1. H-passivated Si(100)-2×1 (one H on every dimer atom) after an uptake of 2.5 HCl/nm², recoil ejection of Cl from the surface, kick along the outward normal to the Cl atom, which has 1 Cl-Si bond to the surface and is outermost, 1.18 nm² cell at 0 K, one trajectory after a recoil of 4.792 eV, the departing fragment being the kicked atoms with any ligands that hung on them, less any that have broken away: r2SCAN molecular dynamics local magnetic moment of the ejected fragment (atomic spheres) at 10.2 fs 0.00 μ_B, local magnetic moment of the ejected fragment (atomic spheres) at 22.09 fs 0.00 μ_B, local magnetic moment of the ejected fragment (atomic spheres) at 35.26 fs 0.00 μ_B, local magnetic moment of the ejected fragment (atomic spheres) at 57.26 fs 0.00 μ_B, local magnetic moment of the ejected fragment (atomic spheres) at 118.86 fs 0.05 μ_B, local magnetic moment of the ejected fragment (atomic spheres) at 190.52 fs 0.08 μ_B
2. one Re atom on free-standing monolayer 1T-PtS2 with two S vacancies, one in each face and as close as they can be: HSE06+rVV10 on r2SCAN+rVV10 geometries (remark: the same calculation in r2SCAN+rVV10 missed its lab check; the empty opening is metastable; a lower state that displaces an atom of the sheet isn't counted) E_b at the lowest-energy site, relative to the free atom (positive = bound) 5.57 eV